Cd2 S3 Zn1 (100) surface in Imm2, #44 by r2SCAN → IP 6.25 eV
weberite-type La3TaO7 (101) surface by r2SCAN → IP 5.89 eV
Li2MgF4 in Pbam, (010) surface by r²SCAN+rVV10 → IP 8.60 eV
Ba2 F2 Te1 (103) surface in I4/mmm, #139 by r²SCAN+rVV10 → IP 3.43 eV
B3 H8 Na1 (010) surface in Pmmn, #59 by r²SCAN+rVV10 → IP 7.55 eV
wurtzite ZnTe in P63mc, (11-20) surface by r2SCAN → IP 5.44 eV [experiment: ZnTe (F-43m): ionisation energy 5.79 eV]
N3 Na1 Si2 (110) surface in Cmc21, #36 by r²SCAN+rVV10 → IP 4.57 eV
In2Sb4S9 in P-3c1, (0001) surface by r²SCAN+rVV10 → IP 4.88 eV
Hg2 S1 Se1 (110) surface in P-4m2, #115 by r2SCAN → IP 5.61 eV
Ge1 Pt1 S1 (010) surface in Pca21, #29 by r2SCAN → IP 5.85 eV
Ag2 Cd1 Ge1 S4 (100) surface in Pna21, #33 by r2SCAN → IP 5.95 eV
Ca4 O6 Ru1 (11-20) surface in R-3c, #167 by r2SCAN → IP 2.84 eV
Sb3 Se4 (01-15) surface in R-3m, #166 by r²SCAN+rVV10 → IP 4.97 eV
Ga1 O6 Sr2 Ta1 (121) surface in I4/m, #87 by r2SCAN → IP 5.52 eV
LiGaSe2 in Pna21, (010) surface by r2SCAN → IP 6.31 eV
Ga2 Mg1 N4 Si1 (110) surface in Pmn21, #31 by r2SCAN → IP 5.16 eV